First-principles data

free-standing HfO2 slab (parent phase: monoclinic P21/c, orientation: (100), cation layers: 8), bare surfaces by one-shot HSE06 on r2SCAN+rVV10 orbitals and geometries (remark: not checked against measurements) -> surface energy per unit area (mean of both faces) 1.82 J/m2, excess energy over the monoclinic bulk crystal (space group P21/c) 387.4 meV per cation